compound  system  theory  remark  result
reaction Ru(dmbd)(CO)3* → Ru(CO)3* + dmbd* on Ru(10-15) precovered with 5.9 O per nm²  1.69 nm² cell, dmbd: 2,3-dimethylbutadiene  harmonic transition-state theory on RPBE//rev-vdW-DF2  the layer rearranges into a higher form than its reference, and a lower one may exist; the search may have missed a lower arrangement of the layer; a lower path, on which other bonds change too, may exist; DFT didn't follow the whole path; may be too fast, as any rise to the separated fragments isn't counted  lg(k_fwd/s⁻¹) at 200 °C 5.8; lg(k_fwd/s⁻¹) at 300 °C 7.4; lg(k_fwd/s⁻¹) at 400 °C 8.6; log10 of the unblocked reaction probability per gas-surface encounter at 300 °C (no blocking by the layer) -12.1
bond scission of adsorbed CCO that gives C2* and O* on rhodium (100)  -  harmonic transition-state theory on RPBE//rev-vdW-DF2  -  lg(k_fwd/s⁻¹) at 200 °C -17.3; lg(k_fwd/s⁻¹) at 300 °C -12.2; lg(k_fwd/s⁻¹) at 400 °C -8.6; 300 °C reverse rate constant per site at unit coverages, log10(k/s⁻¹) -0.3
the reaction CH3CH(CH3)OH* → CH3CH(CH3)O* + H* on Ir(111) precovered with 7.8 CO per nm²  1.03 nm² cell  harmonic transition-state theory on RPBE//rev-vdW-DF2  the layer rearranges into a higher form than its reference, and a lower one may exist; may be too fast, as any rise to the separated fragments isn't counted; the reactant is unbound in this method, so this means little  lg(k_fwd/s⁻¹) at 200 °C 3.8; lg(k_fwd/s⁻¹) at 300 °C 5.3; lg(k_fwd/s⁻¹) at 400 °C 6.4